At the DFT-LDA level, tetragonal Hf2RuZn (P4/mmm) (remark: doubtful) shows an average v_F of 3.438 10⁵ m/s.
According to optB88-vdW, tetragonal Sc2ZrZn (P4/mmm) (remark: doubtful) has an average v_F of 2.250 10⁵ m/s.